{"formula": "MnZnAc2O6", "sg": "C2/m, monoclinic", "case": "neutral Mn-on-Ac antisite, 30-atom cell", "xc": "hybrid DFT (HSE06)", "calculated widest DOS gap near the Fermi level EF [eV]": 2.478, "calculated gap between the highest occupied and lowest unoccupied levels [eV]": 2.478, "total spin magnetic moment of the cell [μ_B]": 13, "maximum site-projected spin moment [μ_B]": 3.554}
{"formula": "Cu2MgSiS2Se2", "sg": "Fmm2, orthorhombic", "case": "In at the Si position, 1 in 4", "xc": "r2SCAN+SOC", "calculated widest DOS gap near the Fermi level EF [eV]": 1.474, "calculated gap between the highest occupied and lowest unoccupied levels [eV]": 0.000}